DFT results

[rev-vdW-DF2] Si3H8 adsorbed on Si-terminated Mo3Si(110) precovered with 14.8 F per nm², 1.35 nm² cell (remark: the surface itself rearranges; the layer rearranges into a lower form than its reference; it may split as it lands; may include a further rebuilding of the surface): length of the longest Si-H bond within the adsorbed species = 1.50 Å, Si-Si bond length of the adsorbed species = 2.35 Å
[rev-vdW-DF2] Si3H8 adsorbed on Si-terminated PtSi(011) (axes b < a < c) precovered with 3.8 CH2CHCH2 per nm², 1.58 nm² cell: length of the longest Si-H bond within the adsorbed species = 1.50 Å, Si-Si bond length of the adsorbed species = 2.35 Å